| formula | case | method | remark | interatomic distance from the attacked Ta center to the leaving-group N [angstrom] | separation between the Ta under attack and the incoming molecule's O [angstrom] | separation of the migrating hydrogen from the molecule-derived oxygen [angstrom] | leaving N–transferred H separation [angstrom] |
|---|---|---|---|---|---|---|---|
| non-crystalline Ta3N5 | reaction Ta-N + H2O → Ta-OH + H-N of one molecule with one Ta-N bond, product structure, from one representative bond of length 1.91 Å between the attacked Ta (bound to 4 N) and the departing N (bound to 3 Ta, at 109° and 133° to the bond) | r²SCAN+rVV10 | a learned potential made the glass; other bonds change too; the molecule splits at another bond first; the attacked bond doesn't fully break | 2.01 | 2.22 | 2.66 | 1.04 |